Simulation summary

When TiV2H4 (I41/a) is calculated with PBE, the cell volume per atom is 7.6 A^3/atom.
When Pd2GeSi (Pmn21) is calculated with PBE, the cell volume per atom is 16.0 A^3/atom.